Calculated properties

Q: What does r²SCAN+rVV10 give for the (24-1) surface of La2SnTe [C2/c]?
A: The surface formation energy is 0.68 J m⁻².